| compound | space group | method | result |
|---|---|---|---|
| MgLaSb2 | #129 | r²SCAN+rVV10 | bare intraband plasma frequency ħω_p 3.62 eV; minimum unscreened plasma energy over polarizations 2.28 eV; energy of the lowest plasmon mode 13.82 eV; opaque-surface solar absorptance α_sol 53 %; luminous transmittance of a 10 nm thick film 40 %; energy width ΔE of the hyperbolic window 0.00 eV |
| Al5Ag2 | #166 | r²SCAN | bare intraband plasma frequency ħω_p 7.96 eV; minimum unscreened plasma energy over polarizations 7.55 eV; energy of the lowest plasmon mode 14.61 eV; negative of the ratio of the real to the imaginary part of the permittivity at 633 nm 1.2; opaque-surface solar absorptance α_sol 17 %; luminous transmittance of a 10 nm thick film 12 % |